First-principles data

crystal, symmetry, theory, remark, formation energy [eV/atom]
SnBrI3, #4, optB88-vdW, doubtful: it includes the strain energy of another functional's geometry, -0.76
SnSi11, #156, PET-MAD-S 1.6 (machine-learned potential), -, 0.08
RbZn4P2As, #123, MACE-MPA-0+D3(BJ) (machine-learned potential), -, -0.25
AgAl5, #2, HSE06, doubtful: it includes the strain energy of another functional's geometry, 0.00
AgPdH3, #194, HSE06, -, 0.12
SrBiSe3, #12, PBEsol, -, -0.91
Ti2VCN2, #44, HSE06, -, -1.37
KNa2TlCl4, #10, r²SCAN, -, -1.88
Cs2SrZn2S4, #12, PBEsol, -, -1.29
PtAu2Cu, #65, PET-OMat-S (machine-learned potential), -, -0.04
Cu2HgSnTe4, I-42m, PBEsol+D3(BJ), doubtful: it includes the strain energy of another functional's geometry, -0.02
NbPd6Ga, #123, HSE06, doubtful: it includes the strain energy of another functional's geometry, -0.63